HfAlS in P4/nmm; HSE (remark: doubtful: it includes the strain energy of another functional's geometry); formation energy: -1.00 eV per atom
Al3InSe4 in Pm-3m; r²SCAN; formation energy: -0.42 eV per atom